Simulation summary

WC predicts that Ti6GeSi in P-6m2 (remark: doubtful: it includes the strain energy of another functional's geometry) has a formation energy from the elements of -0.48 eV/atom.

DFT (PBEsol) predicts that Hg4S2SeTe in Cm (remark: doubtful) has an atomic volume of 28.3 Å3/atom.

hybrid DFT (HSE06) predicts that YZn2Ge in P4/mmm has a lowest zone-center optical phonon frequency (negative if imaginary) of 66.07 cm^-1.

WC gives Pb2TeCl2 in P-3m1 a calculated band gap of 1.29 eV.

optB88-vdW gives ScPt2In in P4/mmm (remark: doubtful) an average vF of 5.037 10⁵ m/s.

TM predicts that CrFe2ScN in P4/mmm (on the lattice of MoFe2ScN) has a net magnetic moment μ of 0.31 μ_B/atom.

SCAN+rVV10 gives wurtzite BeTe an atomic volume of 22.3 Å3/atom.

hybrid DFT (HSE06) predicts that Zn2Ga2O5 in R3m (on the lattice of Cd2Ga2O5) has a calculated band gap of 2.28 eV.

hybrid DFT (HSE06) predicts that KSnBr3 in R3c has an electron effective mass of 0.56 m_0.

MACE-MPA-0 (machine-learned potential) predicts that PdNiCuSi in I-4m2 (remark: without LO-TO splitting) has an ω_max(Γ) of 253 cm^-1.

DFT (r2SCAN) predicts that CrFeCoGa in F-43m (on the lattice of CrFeCoSi) (remark: doubtful: the cells may be in different spin or electronic states, so their differences needn't come from the stated change) has a mean nearest-neighbour distance of 2.446 Å and an average Ga-site bond length (8 nearest neighbors) of 2.446 Å.

DFT-LDA gives Au2SnIn in Fm-3m a near-Fermi-level density of states (DOS, window half-width ≈ 0.2 eV) of 0.429 states/eV per atom and an average vF of 12.40 10⁵ m/s.